Formula & Space group & Case & Theory & Remark & Result \\
\hline
Ti2B3 & C2/c & - & HSE12 & - & mean density of states in a window of roughly ±0.4 eV centred on E$_F$ 0.193 states/eV per atom \\
IrPt$_4$Pd$_3$ & #12 & zinc at the palladium position (next to 4 Pd and 8 Pt), 1 in 12 & r2SCAN meta-GGA & - & mean density of states in a window of roughly ±0.4 eV centred on E$_F$ 1.276 states/eV per atom \\
IrCu$_2$Al$_3$ & #123 & neutral antisite aluminum on the iridium sublattice, 24-atom cell & r²SCAN+SOC & - & mean density of states in a window of roughly ±0.4 eV centred on E$_F$ 0.251 states/eV per atom \\
CaAg$_{11}$Zn & #2 & - & AM05 & - & mean density of states in a window of roughly ±0.4 eV centred on E$_F$ 0.306 states/eV per atom \\
Sc$_6$InAl$_5$ & #71 & neutral antisite indium on the aluminum sublattice (site 1 of 3), 24-atom cell & mBEEF & - & mean density of states in a window of roughly ±0.4 eV centred on E$_F$ 0.500 states/eV per atom \\
Y$_2$PdGa & #225 & lanthanum at the yttrium position, 1 in 16 & r²SCAN+SOC & - & mean density of states in a window of roughly ±0.4 eV centred on E$_F$ 0.582 states/eV per atom \\
TaIr7 & Fm-3m & - & DFT-LDA & - & mean density of states in a window of roughly ±0.4 eV centred on E$_F$ 0.759 states/eV per atom \\
WMoIrRh & Pmmm & neutral W vacancy, 32-atom cell & r²SCAN+SOC & - & mean density of states in a window of roughly ±0.4 eV centred on E$_F$ 0.655 states/eV per atom \\
Ta$_8$PdPt & #2 & - & HSE06 hybrid DFT & - & mean density of states in a window of roughly ±0.4 eV centred on E$_F$ 0.636 states/eV per atom; highest Gamma-point phonon wavenumber of the calculated cell 191.8 cm⁻¹; formation energy referenced to the I4/m phases of Ta$_4$Pt and Ta$_4$Pd -1.731 meV per atom \\
perovskite YTiO$_3$ & - & europium at the yttrium position, 1 in 8 & r2SCAN meta-GGA & - & mean density of states in a window of roughly ±0.4 eV centred on E$_F$ 0.295 states/eV per atom; spin polarisation of the electronic states near the Fermi level 97.63 %; cell spin magnetic moment 14 μB; maximum atom-resolved spin moment 6.590 μB \\
CaCu$_4$In & #216 & - & DFT-LDA & - & mean density of states in a window of roughly ±0.4 eV centred on E$_F$ 0.422 states/eV per atom \\
Zr$_3$Ni$_4$Si$_4$ & #71 & - & r2SCAN meta-GGA & - & mean density of states in a window of roughly ±0.4 eV centred on E$_F$ 0.379 states/eV per atom \\
NbRh$_2$Pd & #123 & - & DFT-LDA & - & mean density of states in a window of roughly ±0.4 eV centred on E$_F$ 0.652 states/eV per atom \\
YPd$_3$AuB & #162 & neutral boron self-interstitial, 36-atom cell & r²SCAN+SOC & - & mean density of states in a window of roughly ±0.4 eV centred on E$_F$ 0.377 states/eV per atom \\
SrCuO2 & Cmcm & Mg substituting for Cu, 1 in 8 & optB88-vdW & - & mean density of states in a window of roughly ±0.4 eV centred on E$_F$ 0.210 states/eV per atom \\
Mg3WPt12 & P4/mmm & neutral Pt vacancy (site 5 of 5), 32-atom cell & GGA-PBEsol & - & mean density of states in a window of roughly ±0.4 eV centred on E$_F$ 0.675 states/eV per atom \\
Pb$_3$Sn$_2$HgTe$_6$ & #6 & - & r²SCAN+rVV10 & doubtful: the cells may differ in a second way, such as a distortion that only some of them made, so their differences needn't come from the stated change & mean density of states in a window of roughly ±0.4 eV centred on E$_F$ 0.175 states/eV per atom \\
In$_7$Ag & #187 & - & vdW-DF2 & - & mean density of states in a window of roughly ±0.4 eV centred on E$_F$ 0.452 states/eV per atom \\
La$_5$Ru$_2$Ga & #69 & lutetium at the lanthanum position (site 1 of 3), 1 in 20 & rev-vdW-DF2 & - & mean density of states in a window of roughly ±0.4 eV centred on E$_F$ 0.861 states/eV per atom \\
ScGe$_3$ & #194 & - & MVS & - & mean density of states in a window of roughly ±0.4 eV centred on E$_F$ 0.443 states/eV per atom \\
Zr6AlGaSe2 & Amm2 & - & r²SCAN+SOC & - & mean density of states in a window of roughly ±0.4 eV centred on E$_F$ 0.585 states/eV per atom; formation energy referenced to the Cmcm phases of Zr$_3$AlSe and Zr$_3$GaSe 0.775 meV per atom \\
ordered BaIn$_{0.5}$Ga$_{3.5}$ & #115 & neutral gallium vacancy (site 2 of 5), 30-atom cell & r2SCAN meta-GGA & - & mean density of states in a window of roughly ±0.4 eV centred on E$_F$ 0.273 states/eV per atom \\
Ca5Ag & C2/m & - & DFT-LDA & - & mean density of states in a window of roughly ±0.4 eV centred on E$_F$ 1.120 states/eV per atom \\
YRh$_2$NiSi$_2$ & #74 & neutral yttrium vacancy, 36-atom cell & GGA-PBEsol & - & mean density of states in a window of roughly ±0.4 eV centred on E$_F$ 0.365 states/eV per atom \\